Crystal & Symmetry & Theory & Result \\
\hline
Fe2 Li7 O9 & P1, No. 1 & r2SCAN+U & maximum atomic magnetic moment μ_max 2.63 μB; energy gain of the FM state over the most stable alternative spin configuration -14 meV per magnetic atom \\
NbFeCo & Cmcm & r²SCAN & maximum atomic magnetic moment μ_max 2.72 μB; J_s 1.26 T; absolute DOS spin polarization at E_F 28 %; energy gain of the FM state over the most stable alternative spin configuration 4 meV per magnetic atom \\
Fe2 O4 Pb1 & P6_322, No. 182 & r2SCAN+U & maximum atomic magnetic moment μ_max 3.60 μB; J_s 0.00 T; energy gain of the FM state over the most stable alternative spin configuration -373.3 meV per magnetic atom \\
Mn7 O12 & P-1, No. 2 & r2SCAN+U & maximum atomic magnetic moment μ_max 4.02 μB; J_s 0.00 T; energy gain of the FM state over the most stable alternative spin configuration -9 meV per magnetic atom \\
F7 Fe1 Mn1 Na1 & C2/c, No. 15 & r2SCAN+U & maximum atomic magnetic moment μ_max 4.07 μB; J_s 0.08 T; energy gain of the FM state over the most stable alternative spin configuration -51 meV per magnetic atom \\
Li2 N2 U1 & P-3m1, No. 164 & r²SCAN & maximum atomic magnetic moment μ_max 1.62 μB; J_s 0.00 T; absolute DOS spin polarization at E_F 0.0 %; energy gain of the FM state over the most stable alternative spin configuration -18 meV per magnetic atom \\
As4 Fe3 Ni4 & P4mm, No. 99 & r²SCAN & maximum atomic magnetic moment μ_max 2.81 μB; J_s 0.19 T; absolute DOS spin polarization at E_F 34 %; energy gain of the FM state over the most stable alternative spin configuration -83 meV per magnetic atom \\
Co2 Sn1 U2 & Pbam, No. 55 & r²SCAN & maximum atomic magnetic moment μ_max 1.92 μB; J_s 0.41 T; absolute DOS spin polarization at E_F 44 % \\